Calculated properties

When BaSrNi₂Zn₂Si₂Ge₂ (space group No. 3) (periodic 2/2 multilayer) is calculated with r2SCAN, the mean distance from Ge to its 5 nearest neighbours is 2.554 Å and the mean distance from Si to its 5 nearest neighbours is 2.474 Å.